Simulation summary

Formula; Space group; System; Theory; Remark; Result
monoclinic HfO2; P21/c; interstitial Mo, in its lowest form at each charge; DD-r2SCAN; "the spin is unsure; not checked against measurements"; "relaxation volume (charge 0) 17.2 Å³; slope of the formation energy with tensile biaxial strain in the (001) plane (charge 0) -73 meV/%; slope of the formation energy with tensile strain under uniaxial stress along [100] (charge 0) -101 meV/%"
4H-SiC; P63mc; interstitial Au, in the lowest form on its migration path; HSE06; "a rival form or path lies close; not checked against measurements"; "relaxation volume (charge +1, Fermi level at the valence band top) 20.9 Å³; relaxation volume (charge +1, Fermi level at the conduction band bottom) 21.2 Å³"
MoSi₂ (molybdenum disilicide); I4/mmm; cobalt incorporated on the molybdenum sublattice (CoMo); r2SCAN; it's magnetic in only some functionals; "relaxation volume (225-site supercell) -3.2 Å³; distance from the defect atom to the nearest Si atom 2.59 Å; Bader charge of the Co defect atom -0.03 e; local magnetic moment of the Co defect atom along the cell's 1.35 μB"
bixbyite scandium oxide; -; fluorine incorporated on the oxygen sublattice adjacent to an oxygen vacancy (FO–VO), lowest-energy configuration for each charge state; HSE06; not checked against measurements; "relaxation volume (charge +1, Fermi level at the valence band top) 1.2 Å³; relaxation volume (charge +1, Fermi level at the conduction band bottom) 2.5 Å³; slope of the formation energy with tensile biaxial strain in the (001) plane (charge +1, Fermi level at the valence band top, minimum over orientations) -27 meV/%; slope of the formation energy with tensile biaxial strain in the (001) plane (charge +1, Fermi level at the valence band top, maximum over orientations) 2 meV/%; slope of the formation energy with tensile strain under uniaxial stress along [110] (charge +1, Fermi level at the valence band top, minimum over orientations) -21 meV/%; slope of the formation energy with tensile strain under uniaxial stress along [110] (charge +1, Fermi level at the valence band top, maximum over orientations) 5 meV/%"
monoclinic ZrO2; P21/c; interstitial F, in its lowest form at each charge; r2SCAN; not checked against measurements; "relaxation volume (charge -1, Fermi level at the valence band top) 3.8 Å³; relaxation volume (charge -1, Fermi level at the conduction band bottom) 3.7 Å³; slope of the formation energy with tensile biaxial strain in the (001) plane (charge -1, Fermi level at the valence band top) 8 meV/%; slope of the formation energy with tensile strain under uniaxial stress along [100] (charge -1, Fermi level at the valence band top) -15 meV/%"
rock-salt TiN; Fm-3m; Si on Ti's site; RPBE; not checked against measurements; "relaxation volume -2.4 Å³; slope of the formation energy with tensile biaxial strain in the (001) plane 61 meV/%; slope of the formation energy with tensile strain under uniaxial stress along [100] 25 meV/%"
B4 zinc oxide; -; nickel incorporated on the zinc sublattice adjacent to a zinc vacancy (NiZn–VZn), in the lowest-energy configuration along its migration path; PBEsol; "a rival form or path lies close; not checked against measurements"; "relaxation volume (charge -2, Fermi level at the valence band top) -0.7 Å³; relaxation volume (charge -2, Fermi level at the conduction band bottom) -3.9 Å³"
OsSi; Pm-3m; interstitial Cl; r2SCAN; -; "relaxation volume (216-site supercell) 27.4 Å³; distance from the defect atom to the nearest Si atom 2.11 Å; Bader charge of the Cl defect atom -1.12 e"